Simulation summary

amorphous In-Ga-Zn-O (In:Ga:Zn = 1:3:2), O atom (bonded to 1 Ga and 3 Zn; 3.96 Å from the defect) at an O vacancy (charge +2; the missing O was bonded to 2 Ga and 1 Zn; nearest metals Ga at 1.9 Å, Zn at 2.6 Å, Ga at 2.6 Å, Ga at 3.3 Å and Zn at 3.4 Å) by LAK on r2SCAN geometries (remark: such values missed their lab check; a learned potential made the glass) => nuclear quadrupole coupling constant C_Q of ¹⁷O 3.59 MHz
amorphous SiO2 with 4.1 F per nm², etch step (*O)2SiF2 + ClF3(g) → (*O)SiF3 + *OClF2 (ClF3 breaking the Si-O back bond; once the site has reacted with 1 HF), at the Si that starts bonded to F at 1.56, F at 1.57, O at 1.60 and O at 1.60 Å, whose 1.60 Å bond breaks, 1.45 nm² cell by transition-state theory on HSE06-D3(BJ)//r2SCAN+rVV10 with a CCSD(T) cluster correction (remark: r2SCAN+rVV10 missed its lab check on barriers; a lower path may exist; one patch of a glass that a learned potential made; one site of one small amorphous model; the surface is metastable, as it has a lower form) => log10 of the forward rate per vacant site (s⁻¹) from the gas at a reactant partial pressure of 1 Torr and 25 °C -9.5, log10 of the forward rate per vacant site (s⁻¹) from the gas at a reactant partial pressure of 1 Torr and 250 °C -5.3, log10 of the forward rate per vacant site (s⁻¹) from the gas at a reactant partial pressure of 1 Torr and 600 °C -2.9, log₁₀ of the surface reaction rate constant k (s⁻¹) from the adsorbed state at 25 °C -2.4, log₁₀ of the surface reaction rate constant k (s⁻¹) from the adsorbed state at 250 °C 3.5, log₁₀ of the surface reaction rate constant k (s⁻¹) from the adsorbed state at 600 °C 6.6
hexagonal La₂O₃ (P3̄m1), La-site Co, net spin 3 μB at charge -1 and 2 μB at charge -2, in a metastable form at charge -1 by DD-r2SCAN (remark: it has rearranged away from the named sites; a real capture probably passes through an excited state; other motions may carry the capture; the carrier changes its orbital on the way; one vibration describes it poorly; the host also self-traps holes; from an extrapolated curve; such barriers missed their lab check, and real ones can be far lower) => Marcus barrier for valence-band hole capture by the -2 charge state 1.36 eV
hydroxylated α-Al₂O₃ substrate, (0001) face, bridging OH site density 15.3 nm⁻², reaction O-H* + V(NMe2)4 → O-V(NMe2)3* + HNMe2 (first ligand exchange), 1.37 nm² cell by rev-vdW-DF2//r2SCAN+rVV10 (remark: r2SCAN+rVV10 missed its lab check on barriers) => activation energy from the adsorbed state 1.15 eV, apparent barrier referenced to separated reactants 0.49 eV, Eb,rev referenced to the adsorbed products 1.67 eV, overall kinetic barrier for reaction and desorption (largest cumulative climb between any state and a later one) 1.15 eV
amorphous In-Ga-Zn-O (In:Ga:Zn = 1:3:6), O atom (bonded to 1 In, 1 Ga and 2 Zn; 2.68 Å from the defect) at an O vacancy with one H 2.3 Å away (charge -1; as H on metal; the missing O was bonded to 1 Ga and 3 Zn; the metals nearest to the vacant site are Ga at 1.5 Å, Zn at 1.7 Å, Zn at 1.7 Å, Zn at 2.6 Å and In at 3.4 Å) by r2SCAN (remark: such values missed their lab check; a learned potential made the glass; metals trap two of the electrons, and in HSE06 such forms are almost never as stable as charge +1; the sign means little, as η is near 1) => nuclear quadrupole coupling constant C_Q of ¹⁷O 2.89 MHz, EFG tensor asymmetry 0.99
aqueous cleavage of the Si-Si bond of SiF-Si at a corner of a ten-atom cage cut from silicon and capped with H, as on a (111) face (a cluster model of silicon) by water (helped by H3PO4), 3 further explicit waters, etchant at 1 mol/L, associative path by PBE0-D3(BJ)/SMD//B3LYP-D4 (remark: this method missed its lab check) => G(reactant complex) − G(separated reactants) at 25 °C 24.4 kJ/mol, G(TS1) − G(separated reactants) for Si–O formation at 25 °C 91.1 kJ/mol, relative Gibbs energy of the intermediate adduct (25 °C, separated reactants taken as zero) 76.1 kJ/mol, relative Gibbs energy of TS2 at 25 °C (Si-Si bond cleavage and 2 H transfers, separated reactants = 0) 106.1 kJ/mol, free energy of the product complex with respect to the isolated reactants at 25 °C -34.6 kJ/mol
adsorbate-free rutile-type TiO₂(110), etch step SF6(g) → F (on 1 Ti) + SF5 (on 1 O) (SF6 breaking its S-F bond), 1.15 nm² cell by r2SCAN+rVV10 (remark: its electronic state is in doubt; sensitive to the slab's thickness; the saddle may be that of another motion) => interatomic F-S distance in the activated complex (bond cleaved by the reaction) 2.90 Å, lower bound on the magnitude of the transition-state imaginary frequency 27 1/cm
one-layer-thick 2D WSe₂, one impact of a neutral 25 eV Kr atom, incident along the normal, on a line that passes 0.51 Å from Se at the top and 1.48 Å from W 1.7 Å below the top, slab at 0 K, at the moment of the greatest force on the projectile by PBEsol on r2SCAN geometries (remark: not checked against measurements; one trajectory, not a mean) => potential energy V (zero for the slab at rest with the projectile far away) 12.11 eV
amorphous In-Ga-Zn-O (In:Ga:Zn = 1:1:2), O atom (bonded to 2 In and 2 Zn; 3.68 Å from the defect) at an O vacancy holding two H (charge +2; as one H on metal and a hydroxyl; the missing O was bonded to 1 Ga and 2 Zn; nearest metals Ga at 1.9 Å, Zn at 2.0 Å, Zn at 2.5 Å, Ga at 3.3 Å and Zn at 3.4 Å) by r2SCAN (remark: not checked against measurements; a learned potential made the glass; without the cell's charged background, about 0.2 eV higher per unit of positive charge; with the core hole its sign may differ) => initial-state oxygen 1s core-electron binding energy minus its mean value in the film without defects 0.14 eV, O 1s BE shift (initial state only, same atom, defective minus pristine) 0.29 eV
Si₀.₅Ge₀.₅(100) (2×1) reconstruction with one Cl on each atom of the dimers, etch step (*Si)GeCl3 + Cl(g) → *Si• + GeCl4(g) (Cl• breaking the last Ge-Si back bond, from the Ge side; once the site has reacted with 2 Cl2), at a site where one Ge atom starts bonded to Cl at 2.17, Cl at 2.18, Cl at 2.19, Si at 2.53 Å, 1.22 nm² cell by r2SCAN+rVV10 (remark: includes the strain of a crowded layer; one random arrangement of the alloy; without the halogen atom's spin-orbit coupling) => zero-point energy correction to the transition-state energy, relative to the separated reactants 0.00 eV, ZPVE correction to the adsorption energy before reaction 0.01 eV, ΔZPE of reaction (separated reactants → separated products) 0.02 eV
In monomer on Zr(0001) by RPBE (remark: the same calculation in r2SCAN+rVV10 missed its lab check on metal adatoms; the program warned about an electronic state; the slab's magnetism may be an artefact) => adsorption energy relative to the free atom (negative = bound) -2.460 eV
monoclinic HfO₂ (P2₁/c), Ti–Sn complex (Ti_Hf–Sn_Hf), charge +1, spin 1/2, about C1 symmetry, nucleus: O with 1 Ti at 1.89 Å and 2 Hf at 2.16 to 2.21 Å, 2.58 Å from the atom with the most spin by r2SCAN on HSE06 geometries (remark: in a test radical the isotropic part was over 25% off the all-electron value) => isotropic hyperfine interaction with the oxygen-17 nucleus -21.1 MHz, electron–nuclear dipolar coupling constant T for ¹⁷O (A∥ = A_iso + 2T) -18.5 MHz